Calculations on substitutional Pd at the Mo site 1.5 Å below the Si-terminated Mo3Si(110) surface (off-site relaxation of Pd) with rev-vdW-DF2 yield a Pd height above the topmost atoms of the clean surface of 0.05 Å, an off-center displacement of Pd of 1.58 Å, a Pd–Si NN distance of 2.34 Å, a Pd–Mo NN distance of 2.75 Å, a Pd Bader charge of -0.72 e and a maximum host-atom displacement Δr_max of 0.19 Å.

Calculations on substitutional Pd on a top-layer site of the ferromagnetic Ni(111) surface with rev-vdW-DF2 yield a Pd height above the topmost atoms of the clean surface of 0.20 Å, an off-center displacement of Pd of 0.20 Å, a Pd–Ni NN distance of 2.52 Å, a Pd Bader charge of -0.30 e, a net change in the slab magnetic moment of -0.4 μB and a maximum host-atom displacement Δr_max of 0.04 Å.

With rev-vdW-DF2, we obtain for the Pd_Co defect 3.0 Å beneath the Co/Si-terminated (100) surface of CoSi a Pd height above the topmost atoms of the clean surface of -3.00 Å, an off-center displacement of Pd of 0.06 Å, a Pd–Si NN distance of 2.42 Å, a Pd–Co NN distance of 2.70 Å, a Pd Bader charge of -0.83 e and a maximum host-atom displacement Δr_max of 0.21 Å.